MeCpH* → (MeCp)* + H* on the (100) facet of rhodium, MeCpH: 1-methylcyclopentadiene by RPBE//rev-vdW-DF2 → activation barrier from the adsorbed reactant 0.24 eV, energy of the transition state relative to the gas-phase reactant -0.71 eV